Simulation summary

With r²SCAN+rVV10 shifted to the HSE06 gap, we obtain for UPdTlSe3 in Cmcm a n_a(589 nm) of 3.36, a real part of the refractive index for E ∥ b at 589 nm of 3.16 and a refractive index along the c axis at 589 nm of 3.26.
With r²SCAN shifted to the HSE06 gap, we obtain for BiEuO2I in P2_1/m a RI at 589 nm (16° from the c axis) of 2.26, a refractive index at 589 nm in a direction 30° from the a axis of 2.24 and a real part of the refractive index for E ∥ b at 589 nm of 2.36.